Simulation summary

- nickel(II) molybdate (Cmcm, #63): r2SCAN+U and HSE06 high-frequency dielectric constant ε∞ 3.88, ionic dielectric constant ε_ion 3.03, refractive index (RI) 1.97, birefringence Δn 0.099, sub-bandgap reflectance 0.107, electronic contribution to the polarizability 8.89 Å³ per formula unit
- BaB2S4 (R-3c, #167): r2SCAN and r2SCAN+rVV10 high-frequency dielectric constant ε∞ 4.17, ionic dielectric constant ε_ion 3.76, refractive index (RI) 2.04, birefringence Δn 0.401, sub-bandgap reflectance 0.117, electronic contribution to the polarizability 20.6 Å³ per formula unit
- Ge2TeS2 (Cc, #9): r2SCAN and r2SCAN+rVV10 high-frequency dielectric constant ε∞ 6.39, ionic dielectric constant ε_ion 2.99, refractive index (RI) 2.53, birefringence Δn 0.569, sub-bandgap reflectance 0.188, electronic contribution to the polarizability 25.0 Å³ per formula unit
- SrMnTeO6 (P312): r2SCAN+U and HSE06 high-frequency dielectric constant ε∞ 3.84, ionic dielectric constant ε_ion 6.22, refractive index (RI) 1.96, birefringence Δn 0.342, sub-bandgap reflectance 0.105, electronic contribution to the polarizability 14.1 Å³ per formula unit
- Ag2Nb4O11 (Cc): DFT (r2SCAN) high-frequency dielectric constant ε∞ 6.09, ionic dielectric constant ε_ion 139, refractive index (RI) 2.47, birefringence Δn 0.126, sub-bandgap reflectance 0.179, electronic contribution to the polarizability 31.3 Å³ per formula unit
- SrPtTeO6 (P312, #149): DFT (r2SCAN) high-frequency dielectric constant ε∞ 4.06, ionic dielectric constant ε_ion 4.62, refractive index (RI) 2.01, birefringence Δn 0.393, sub-bandgap reflectance 0.113, electronic contribution to the polarizability 15.4 Å³ per formula unit
- copper tungsten selenide (P-42m, #111): r2SCAN and r2SCAN+rVV10 high-frequency dielectric constant ε∞ 6.64, ionic dielectric constant ε_ion 0.38, refractive index (RI) 2.58, birefringence Δn 0.411, sub-bandgap reflectance 0.194, electronic contribution to the polarizability 26.1 Å³ per formula unit
- AgGaTeSe (Cc, #9): hybrid DFT (HSE06) high-frequency dielectric constant ε∞ 7.96, refractive index (RI) 2.82, birefringence Δn 0.034, sub-bandgap reflectance 0.227, electronic contribution to the polarizability 18.2 Å³ per formula unit